With harmonic transition-state theory on r²SCAN+rVV10//rev-vdW-DF2, we obtain for MoOF3* → MoOF2* + F* on Mo(111) (remark: the same calculation in rev-vdW-DF2 missed its lab check on barriers; no saddle was found on the path) a log10(k_rev/s⁻¹) at 300 °C, per site at unit coverages of 9.0.